Q: What does r²SCAN+rVV10 shifted to the HSE06 gap give for monoclinic C12H4Br4O2 [P21/c]?
A: The direct absorption coefficient at 589 nm is 34 per μm.

Task: estimate the r²SCAN+rVV10 and r²SCAN result for monoclinic HgSe3Zn2 [Cc].
Answer: effective mass of the hole polaron 0.73 m_e

Q: What does r²SCAN give for Au-197 Mossbauer data on rhombohedral Au2Ca4Rh [R-3m]?
A: The Au quadrupole splitting is -0.56 mm/s, the gold electric field gradient (Vzz) is -5.31 ×10²¹ V/m² and the EFG asymmetry parameter η at the Au site is 0.00.

Q: What does GW (G0W0 from r²SCAN) give for monoclinic CuS2Sm [P21/c] (remark: 4f levels left out)?
A: The calculated smallest valence-to-conduction band separation at the same k-point is 2.20 eV.

Task: estimate the r²SCAN with HSE06 band edges result for C on O's site in cristobalite-type BAsO4 [I-4] (in the growth that favours it most) (remark: further charges may be stable).
Answer: formation energy (charge +3, Fermi level at VBM) 0.03 eV

Task: estimate the r²SCAN+rVV10 result for orthorhombic ordered In0.2Al0.8Sb [Imm2].
Answer: square root of the per-axis mean-square displacement (MSD) of In at 0 K 0.043 angstrom, square root of the per-axis mean-square displacement (MSD) of Al at 0 K 0.055 angstrom and square root of the per-axis mean-square displacement (MSD) of Sb at 0 K 0.040 angstrom

Task: estimate the r²SCAN+rVV10 result for trigonal F2O6PtS2 [P-3].
Answer: square root of the per-axis mean-square displacement (MSD) of Pt at 298 K 0.116 angstrom, square root of the per-axis mean-square displacement (MSD) of S at 298 K 0.121 angstrom, square root of the per-axis mean-square displacement (MSD) of O at 298 K 0.151 angstrom and square root of the per-axis mean-square displacement (MSD) of F at 298 K 0.169 angstrom

Q: What does PBE0 give for a niobium–oxygen defect pair (Nb(Hf)–O(i)) in m-HfO2 (remark: the host may rearrange around Nb_Hf–O_i(-3))?
A: The association energy for (Nb(Hf)-O(i)) (q = -3) from Nb(Hf) (q = -1) + O(i) (q = -2) (positive if bound) is -0.07 eV.

Q: What does r²SCAN give for a random substitutional alloy of Co0.25Ru0.75Si [P213]?
A: The ΔEf is -0.59 eV/atom.

Task: estimate the DD-RSH-CAM result for Te on Pb's site in rock-salt PbTe [Fm-3m] (remark: further charges may be stable).
Answer: (+1/+2) double donor level above the valence band 0.38 eV, (+1/+2) double donor level below the conduction band 0.55 eV, (-2/+1) transition level above the valence band 0.43 eV and (-2/+1) transition level below the conduction band 0.50 eV

Task: estimate the r²SCAN+rVV10 result for monoclinic AgAs2AuRb4 [C2/m].
Answer: gold electric field gradient (Vzz) -51.4 ×10²¹ V/m², EFG asymmetry parameter η at the Au site 0.10, magnitude of CQ(Au) 679 MHz and maximum gold nuclear quadrupole resonance (NQR) frequency 340 MHz

Task: estimate the GW (G0W0 from r²SCAN) result for monoclinic Mo2O7Zn [P21].
Answer: calculated E_gap 5.81 eV

Task: estimate the r²SCAN+rVV10 result for monoclinic Se8V3W [Cm].
Answer: square root of the per-axis mean-square displacement (MSD) of V at 0 K 0.041 angstrom, square root of the per-axis mean-square displacement (MSD) of W at 0 K 0.030 angstrom and square root of the per-axis mean-square displacement (MSD) of Se at 0 K 0.039 angstrom

Q: What does HSE give for a cobalt interstitial (Co(i)) in amorphous Zn20Sn20O60 (average over sites) (remark: this method missed its lab check; a learned potential made the glass; only 3 of 6 sites gave a value)?
A: The vertical CTL (+1 → +2) vs. VBM is 1.39 eV and the unrelaxed charge transition level, energy below E_CBM, +1 → +2 in the +1 geometry is 1.08 eV.

Q: What does HSE06 with spin–orbit coupling give for holes in monoclinic K4Na2O6Te [P21/c] (remark: The holes are so heavy that they may hop rather than move in bands, which the calculation assumes)?
A: The maximum PF/τ at 300 K is 6.5 ×10¹⁰ W/(m K² s), the maximum PF/τ at 600 K is 6.3 ×10¹⁰ W/(m K² s) and the maximum PF/τ at 900 K is 5.3 ×10¹⁰ W/(m K² s).

Q: What does r²SCAN give for Ir-193 Mossbauer data on cubic CoGaIrTi [F-43m]?
A: The δ(Ir) relative to metallic Ir is 0.83 mm/s, the Ir quadrupole splitting is -0.13 mm/s, the iridium electric field gradient (Vzz) is -0.87 ×10²¹ V/m² and the EFG asymmetry parameter η at the Ir site is 0.00.